{"formula": "TlPaF₆ (thallium protactinium fluoride)", "sg": "R-3m, No. 166", "xc": "r2SCAN", "electron occupation of the 5f subshell per protactinium atom": 1.4, "DOS-weighted average of E − E_VBM over occupied Pa 5f states [eV]": -2.81, "electron occupation of the 2p subshell per fluorine atom": 5.4, "DOS-weighted average of E − E_VBM over occupied F 2p states [eV]": -2.82}